a-Al2O3 on a-InGaZnO4, O atom (bonded to 1 H at 1.00 Å, 1 Ga at 1.90 Å and 1 Zn at 1.95 Å; bonded to the added H; 1.5 Å into the amorphous InGaZnO4 from the interface) at an O vacancy with added 2 H (charge +2; 1.7 Å into the amorphous InGaZnO4 from the interface) in a stack | r2SCAN ΔSCF on HSE06 geometries (remark: atoms' shifts narrowly missed their lab check; one small model of the interface) | ΔBE(O 1s) vs. the interior mean of defect-free amorphous InGaZnO4 2.06 eV
cubic Zn4SeS3 [#215], Pt interstitial, ordered alloy | DD-RSH-CAM (remark: a lower state may be missing; spin-orbit coupling matters here, and is left out; less sure for a partly filled d or f shell; this method missed its lab check) | trap level Et − Ev (2+/0) 1.15 eV | trap depth Ec − Et (2+/0) 2.56 eV
InP (F-43m) at a substitutional As doping level of 3.1×10²⁰ cm⁻³ (P-site dopant fraction x = 1.56%), neutral dopants in a periodic supercell, lattice constants fixed at the undoped r2SCAN+rVV10 values, without SOC | r²SCAN (remark: not checked against measurements) | no. of free carriers per dopant (host conduction or valence band) 0.00
homogeneous gas-phase protolytic reaction between MoH2Cl3 and H2 producing MoH3Cl2 and HCl | r2SCAN-D4 on a saddle from the learned potential OrbMol-v2 (remark: not checked against measurements; DFT didn't confirm this saddle) | electronic energy of the doublet transition state relative to the separated reactants 95.1 kJ mol⁻¹
tetragonal W5Si3 [#140], vacant W site adjacent to a N interstitial, vacancy on the 16k W site, in a hole beside the vacant site | PBEsol (remark: not checked against measurements; a lower pair with a displaced host atom isn't counted) | formation energy relative to the most stable N site in the extreme W-rich limit, where a native defect has zero formation energy 1.42 eV | formation energy relative to the most stable N site in the extreme Si-rich limit, where a native defect has zero formation energy 0.77 eV | relative formation energy of N (most stable site = 0) at chemical potentials midway between the two limits 0.77 eV
pristine Rh(111), band of the Mo-Cl stretch of Cl bonded to Mo (one mode per cell) at the reacting site after the step MoO2Cl2 → MoO2Cl* + Cl*, in-plane cell area of 1.0 nm² | PBEsol (remark: such values missed their lab check in r2SCAN+rVV10; the product may have lower forms) | wave number (harmonic) 413 cm⁻¹
reconstructed clean C54-TiSi2(001) after adsorption of 7.7 S per nm², surface area of 1.57 nm² per cell | r2SCAN+rVV10 (remark: a rebuilt layer, which a real surface needn't reach; from a provisional projection) | initial average ICOHP of the back bonds to silicon and titanium left intact by the modification, for surface titanium that binds 2 of the introduced sulfur atoms -1.98 eV | mean back-bond ICOHP after the modification step for surface titanium bearing 2 added S (intact bonds to silicon and titanium only) -1.59 eV
fluorinated bixbyite Y2O3(111), with 3.1 F per nm², ligand transfer F* + AlCl(CH3)2 → CH3* + AlFCl(CH3), which hands CH3 to a top Y atom (originally bonded to 3 O and 3 F), 1.94 nm² cell | HSE06-D3(BJ)//r2SCAN+rVV10 (remark: r2SCAN+rVV10 missed its lab check on barriers; no saddle was found; the ligand ends on another atom; the reagent may bind far more strongly at the surface's O) | energy barrier from the adsorbed state 3.37 eV
wurtzite AlN [#186], Sb substituting for N, M_tot = 0 μ_B at q = +4, M_tot = 1 μ_B at q = +3, metastable state at q = +3 | r²SCAN (remark: one charge is never the lowest (negative U); the spin is unsure; a lower electronic state was found; an unsure charge correction; one charge would lose its carrier to a band; such energies were too low in their lab check) | vertical emission energy for radiative electron capture at charge state +4 3.73 eV | vertical absorption energy for exciting a valence band electron to the defect at charge +4 1.17 eV
the reaction Ir(Me-amd)(CO)2* → Ir(CH3NC(CH3)NCH2)(CO)2* + H* on Ir(111) precovered with 7.4 Si per nm², 1.61 nm² cell, Me-amd: N,N'-dimethylacetamidinate | optB88-vdW//rev-vdW-DF2 (remark: the same calculation in rev-vdW-DF2 missed its lab check on clean surfaces' barriers; the surface itself rearranges) | transition-state energy relative to the adsorbed reactant 1.17 eV | transition-state energy referenced to the vapor-phase reactant -1.94 eV
a regular Si-Si bond with added S near the interface of SiO2 on Si0.5Ge0.5(001) strained to Si, 1.6 Å into the Si0.5Ge0.5 from interface 1 | r²SCAN (remark: one site in one model; not checked against measurements) | passivation reaction energy (negative if exothermic) exchanging atoms with orthorhombic S8 (Fermi level at mid-gap of Si0.5Ge0.5) -0.76 eV | passivation reaction energy (negative if exothermic) from H2S, releasing H2 (Fermi level at mid-gap of Si0.5Ge0.5) -0.48 eV
antiparallel-oriented AlSe-on-ZrS2 heterobilayer (GaSe-type AlSe), AbC-BaaB, stacking listed bottom to top, anions in uppercase, layers strained to a common in-plane lattice constant | rev-vdW-DF2 (remark: not checked against measurements) | Ev vs. top-surface vacuum level -6.046 eV | conduction band minimum relative to the top vacuum level -5.404 eV
w-ZnO:Cd with Cd at 25% of cation sites, ε = +3% (biaxial), (0001) film, Zn36Cd12O48 SQS supercell, collective wurtzite-to-wurtzite inversion via the layered-hexagonal geometry | LDA (remark: the same calculation in r2SCAN+rVV10 missed its lab check; real films switch at far lower fields) | intrinsic coercive field from the maximum slope of the switching path, forward 15.6 MV/cm | intrinsic Ec from the steepest slope of the path (backward) 15.7 MV/cm
β-Si3N4 [#176], Hf substituting for Si adjacent to B substituting for Si, charge 0, spin 1/2, about Cs symmetry, nucleus: N with 3 Si at 1.75 to 1.76 Å, 2.82 Å from the atom with the most spin, mean of 2 alike | HSE06 | isotropic ¹⁴N hfcc 6.27 MHz | axial part b of the ¹⁴N hyperfine interaction (A∥ = a_iso + 2b) 4.52 MHz | ¹⁴N nuclear quadrupole coupling constant -1.38 MHz | ηQ 0.17 | local spin population from Voronoi analysis 0.078 electrons | local s-channel spin population (PAW-sphere projection) 0.003 electrons
a-InGaZnO4 (cooling rate 3 K/ps), O atom (bonded to 1 In, 1 Ga and 1 Zn; 2.97 Å from the defect) at an O vacancy holding one H (charge +1; as H on metal; the missing O was bonded to 2 In and 2 Zn; nearest metals Zn at 1.9 Å, In at 2.0 Å, Zn at 2.3 Å, In at 2.4 Å and Ga at 3.4 Å) | r²SCAN (remark: not checked against measurements; a learned potential made the glass; without the cell's charged background, about 0.2 eV higher per unit of positive charge; with the core hole its sign may differ) | O 1s XPS binding energy shift (initial-state approximation) referenced to the mean of all O sites in the defect-free film -0.09 eV | ΔEB(O 1s, initial state) with respect to the same site in the defect-free cell 0.20 eV
pristine Mo(110), band of the in-plane vibration of H bonded to three Mo (the lower in wavenumber of 2 such; one mode per cell) at the reacting site after the step NMe2* → MeN=CH2* + H* (earlier: NMe2 is adsorbed alone), in-plane cell area of 1.1 nm² | PBEsol (remark: not checked against measurements; the product may have lower forms) | surface-normal component of the infrared intensity per cell 0.0 km/mol
cubic CoAl [#221], Br interstitial, most favorable position, Br surrounded by 4 Co and 2 Al atoms, supplied by HBr decomposition with H2 evolution | r2SCAN+rVV10 on rescaled r2SCAN geometries (remark: not checked against measurements; run without spin, though r2SCAN would give the crystal moments; the small cell strains the interstitial, raising its energy) | solution energy without ZPE correction 10.93 eV | E_sol incl. r2SCAN ZPE 10.96 eV
HfZrO4 [#4], Rh substituting for Hf, ordered alloy | r2SCAN with HSE06 band edges (remark: a charge may not be stable; the carriers may be the host's own) | highest thermodynamically stable charge state 3 e
H-terminated 4H-SiC(0001) (one H per surface Si atom), etch step (*C)3Si• + BCl3(g) → (*C)3SiCl + BCl2(g) (the dangling bond taking Cl from BCl3), simulation cell of 0.98 nm² | transition-state theory on HSE06-D3(BJ)//r2SCAN+rVV10 with a CCSD(T) cluster correction (remark: this method missed its lab check on barriers; on the hexagonally stacked one of this polytype's two terraces; semilocal DFT tends to lower or remove radicals' barriers) | base-10 logarithm of the reaction rate in s⁻¹ per unoccupied site, starting from the gaseous reactant at 1 Torr and 25 °C -5.3 | base-10 logarithm of the reaction rate in s⁻¹ per unoccupied site, starting from the gaseous reactant at 1 Torr and 250 °C -2.2 | base-10 logarithm of the reaction rate in s⁻¹ per unoccupied site, starting from the gaseous reactant at 1 Torr and 600 °C -0.3 | log base 10 of the per-second reaction rate constant of the adsorbed species at 25 °C -0.2 | log base 10 of the per-second reaction rate constant of the adsorbed species at 250 °C 5.2 | log base 10 of the per-second reaction rate constant of the adsorbed species at 600 °C 8.0
α-cristobalite SiO2(101) surface with 4.9 single silanol groups per nm², band of the O-H stretch of OH bonded to Hf (the lower in wavenumber of 2 such; one mode per cell) at the reacting site after the step Hf-O-H* + SiH(NMe2)3 → Hf-O-SiH(NMe2)2* + HNMe2 (earlier: HfCl4 binds at O-H and loses Cl as HCl, then H2O replaces the grafted group's Cl with OH, releasing HCl (three times)), in-plane cell area of 1.6 nm² | PBEsol (remark: not checked against measurements; the product may have lower forms) | surface-normal component of the infrared intensity per cell 8.6 km/mol
N vacancy near the interface of Si3N4 on polar Al0.25Ga0.75N surfaces, d = 1.5 Å into a-Si3N4 from the metal-polar (0001) Al0.25Ga0.75N interface (#1), site coordinated by 1 Ga and 2 Si | HSE06 (remark: one site in one model; the defect moves or rebonds away from this site) | M_tot (spin) for charge state -1 0.00 μB | minimum Si–Si distance across the vacancy (q = -1) 2.44 angstrom
first intermediate in the aqueous cleavage of the Si-O bond of Si(OSiH3)(OH)2-OH (a cluster model of SiO2) by two HF, 3 further explicit waters, etchant at 1 mol/L, its parts already together, associative path; at this point: adduct | B3LYP-D4/C-PCM | silicon–oxygen separation along the bond to the leaving group 1.693 angstrom | Si–F distance to the incoming group 1.702 angstrom | angle between the newly formed bond and the leaving-group bond 88 deg
hexagonal V2AlC [#194], B interstitial, most favorable position, B surrounded by 3 Al and 3 V atoms, supplied by B2H6 decomposition with H2 evolution | r²SCAN (remark: not checked against measurements) | solution energy without ZPE correction 1.95 eV | ZPE-corrected solution energy 1.59 eV
outward diffusion of P at the Si-terminated IrSi(011) surface, axes b < a < c, 1.3 P atoms/nm², from its most stable site 2.15 to 4.3 Å deep to that up to 2.15 Å deep | r2SCAN+rVV10 on rescaled rev-vdW-DF2 geometries (remark: not checked against measurements; a whole plane shifted sideways, so it may depend on the slab's size; the saddle leads to a state with a displaced host atom) | overall activation energy (no ZPE) 0.92 eV